Computed values

| crystal | space group | system | method | remark | result | experiment |
|---|---|---|---|---|---|---|
| chromium titanium hafnium nitride (CrTiHfN3) | I4mm, #107 | - | MACE-MPA-0 (machine-learned potential) | - | formation energy -1.35 eV per atom | - |
| tantalum titanium nitride (TaTiN2) | P4/mmm, #123 | - | SevenNet-0 (machine-learned potential) | - | volume 10.3 Å³ per atom | - |
| silicon disulfide | P21/c, #14 | 2D sheet, 1-layer slab | r2SCAN+rVV10 | - | cleavage energy 0.22 J/m² | - |
| Li3Ag intermetallic | P63/mmc, #194 | - | RPBE | doubtful: it includes the strain energy of another functional's geometry | formation energy -0.14 eV per atom | - |
| Sn4Ge9Si3 | P3m1, #156 | - | MACE-MPA-0 (machine-learned potential) | - | bulk modulus 64 GPa | - |
| manganese vanadium oxide (MnVO4) | Cmmm, #65 | (100) facet, 12.6 Å thick | HSEsol | - | net magnetic moment 0.67 μB per atom | - |
| GaAl3P2As2 | Pm, #6 | - | HSE06 | - | theoretical widest gap near the Fermi level 2.115 eV; theoretical gap between filled and empty levels 2.115 eV | - |
| D022 vanadium trialuminide | I4/mmm, #139 | - | PBE | - | density of states within about 0.4 eV of the Fermi level 0.288 states/eV per atom | - |
| PdZn intermetallic | R-3m, #166 | (11-20) facet, 7.1 Å thick | PBE | - | density of states within about 0.2 eV of the Fermi level 0.333 states/eV per atom | - |
| gallium aluminum phosphide (GaAl4P5) | I-4, #82 | - | PBEsol | - | theoretical band gap 1.46 eV | - |
| strontium silver aluminum antimonide (SrAg2AlSb) | I4mm, #107 | - | PET-OMat-S (machine-learned potential) | - | bulk modulus 51 GPa | - |
| zirconium titanium nitride (ZrTiN2) | P4/mmm, #123 | neutral Ti vacancy defect (VTi), supercell size: 32 atoms, reference: pure elements | LDA | doubtful: it includes the strain energy of another functional's geometry | formation energy 3.46 eV | - |
| Na3CuO2 | Ibam | neutral Cu vacancy, 24-atom cell, from the pure elements | PBEsol | - | formation energy 1.54 eV | - |
| PbCdSSe | R3m | (11-20) surface, 4.0 Å film | LDA | - | electron affinity 3.71 eV | - |
| WNb intermetallic | Cmmm, #65 | - | PET-OMat-S (machine-learned potential) | - | volume 17.1 Å³ per atom | - |
| germanium oxide | C2221, #20 | - | PBE+D3(BJ) | - | theoretical band gap 3.48 eV | GeO2 (rutile, P42/mnm): band gap 4.68 eV |